Simulation summary

A pair of substitutional silicon (replacing ruthenium) and interstitial carbon atoms in hexagonal ruthenium in #194 (96-site supercell, 2.05 Å apart, sharing no host neighbours, C beside 5 Ru) was studied in RPBE on rescaled r2SCAN geometries (remark: not checked against measurements; the interaction reaches far, so further shells and periodic images may matter), where its binding energy (positive for attraction) equals -0.190 eV. A pair of substitutional Mn and Si atoms on the Cu sublattice of cubic copper in #225 (108-site supercell) was studied in RPBE on rescaled r2SCAN geometries (remark: the same calculation in r2SCAN missed its lab check on indium's pairs in Cu and Ag), where its binding energy E_b in the most energetically favorable arrangement identified (positive values indicate attraction) equals 0.042 eV.